DFT results

Calculations on Hf3Cu2Al3 in Cmcm with DFT (r2SCAN) yield a colour CIELAB (L*) of 75, a colour CIELAB (a*) of 0.00, a colour CIELAB (b*) of 12 and a colour CIELAB (C*) of 12.

Calculations on Sc4AlN3 in P63/mmc with DFT (r2SCAN) yield a colour CIELAB (L*) of 63, a colour CIELAB (a*) of 4, a colour CIELAB (b*) of 4 and a colour CIELAB (C*) of 5.